Computed values

Crystal & Space group & Case & Functional & Azimuthally averaged tensile surface stress [N/m] \\
\hline
Sn4Pd2CaSr (100) surface & Amm2 & top layer half a plane of SrPd, then Sn & r²SCAN & 1.2 \\
PdLaSb (10-10) surface & P6_3/mmc & top layer half a plane of La, then PdSb & r2SCAN+rVV10 & -0.4 \\
Sb2Te2S & Pnma & (010) surface, ending in Sb2Te2S over Sb2Te2S & r2SCAN+rVV10 & -0.2 \\
WNb9O25 (100) surface & C2 & top layer O, then Nb, O (out of NbO), half a plane of O, Nb (out of NbO), O, O and O & r2SCAN+U & 2.1 \\